{"compound": "La₅V₂O₁₂", "space_group": "C2", "method": "r2SCAN+U", "ΔE_f [eV/atom]": -3.42}
{"compound": "Li₅Ir₄F", "space_group": "P6₃/mmc", "method": "r2SCAN+rVV10", "net magnetization [μB per atom]": 0.00}
{"compound": "PbCuCrS3", "space_group": "Pnma", "method": "r2SCAN+rVV10", "crystal density [g/cm^3]": 6.19, "E_coh [eV/atom]": 4.07}
{"compound": "CsW3Br3Cl4", "space_group": "R3", "method": "DFT-HSE06", "calculated VBM–CBM gap [eV]": 4.24}
{"compound": "RhPdAl₂(110)", "space_group": "Fm3̄m", "method": "DFT-r2SCAN", "specific surface energy [J m-2]": 1.44}
{"compound": "Li₂CdCl₄", "space_group": "P4₁22", "method": "DFT-HSE06", "calculated VBM–CBM gap [eV]": 5.51}
{"compound": "3C-SiC", "space_group": "F4̄3m", "system": "temperature: 300, grain: 20", "method": "Boltzmann equation in r2SCAN", "orientation-averaged phonon thermal conductivity at 300 K from r²SCAN Boltzmann transport calculations [W m⁻¹ K⁻¹]": 491.78, "lowest directional κ_L at 300 K (r2SCAN, phonon BTE) [W m⁻¹ K⁻¹]": 491.78, "ratio of κ_L in the most conductive direction to that in the least conductive at 300 K (Boltzmann transport, r²SCAN)": 1.00, "r2SCAN Boltzmann-equation mean phonon linewidth relative to frequency at 300 K [%]": 0.13, "Wigner coherence term as a fraction of the total lattice thermal conductivity at 300 K (r2SCAN, Boltzmann transport) [%]": 0.67, "average lattice thermal conductivity at 300 K for a grain size of 20 nm (BTE, r2SCAN) [W m⁻¹ K⁻¹]": 37.52, "experimental value": "thermal conductivity 490 W/(m K) (β)"}
{"compound": "Zr3TiBe2B6", "space_group": "P6/mmm", "method": "DFT-r2SCAN", "volume per atom [Å³/atom]": 10.5}
{"compound": "PHF₄", "space_group": "P2₁/c", "method": "DFT-r2SCAN", "high-frequency dielectric constant ε_∞": 1.91}
{"compound": "Ni3GaTe2", "space_group": "P63/mmc", "system": "(10-14) surface, no spin", "method": "r2SCAN+rVV10", "vacuum work function [eV]": 4.60}
{"compound": "SrPt₂Ge₂", "space_group": "P2₁/c", "method": "DFT-r2SCAN", "ΔE_f [eV/atom]": -0.86}
{"compound": "orthorhombic ReO₂", "method": "DFT-PBEsol", "net magnetization [μB per atom]": 0.00}
{"compound": "CoNi₃", "space_group": "P6̄m2", "method": "DFT-r2SCAN", "ΔE_f [eV/atom]": 0.01}
{"compound": "mitrofanovite Pt₃Te₄(0001)", "method": "r2SCAN+D4", "specific surface energy [J m-2]": 0.29}
{"compound": "Ag₃In₈Ga(130)", "space_group": "C2", "method": "DFT-PBEsol", "specific surface energy [J m-2]": 0.68}
{"compound": "HfZrO4", "space_group": "P2/c", "method": "DFT-HSE06", "calculated VBM–CBM gap [eV]": 6.12}